Calculated properties

Cu2HfSe3 [P21/m], ultrathin sheet, 1 ML by LDA → electron affinity 4.69 eV
gadolinium niobate (010) [C2/c], t_film = 16.5 Å by HSE06 → electron affinity 3.23 eV
ordered GaAs0.5Sb0.5 (110) [I-42d], t_film = 4.2 Å by PBEsol → electron affinity 3.85 eV
NaBeP (11-20) [P-6m2], t_film = 3.7 Å by PBEsol → electron affinity 2.41 eV
AuCuGa2O4 (11-20) [P-6m2], t_film = 7.5 Å by PBEsol → electron affinity 4.45 eV
KRhF6 (11-20) [R-3], t_film = 7.5 Å by r2SCAN → electron affinity 7.91 eV
ordered HfS1.6Se0.4 [C2/m], ultrathin sheet, 2 monolayers by r2SCAN+rVV10 → electron affinity 5.10 eV
ZnB2C8N8 [P-3m1], sheet, 2 layers by rev-vdW-DF2 → electron affinity 5.13 eV
BaSe2S (100) [P-421m], t_film = 7.1 Å by PBEsol+D3(BJ) → electron affinity 3.87 eV
ScIn2N3 (010) [Immm], t_film = 4.6 Å by PBEsol → electron affinity 3.63 eV
Cs3Au2Br (110) [P4/mmm], t_film = 8.9 Å by r2SCAN → electron affinity 1.79 eV
tin sesquiselenide (010) [Pnma], t_film = 6.0 Å by r2SCAN (remark: doubtful: the cells may differ in a second way, such as a distortion that only some of them made, so their differences needn't come from the stated change) → electron affinity 4.37 eV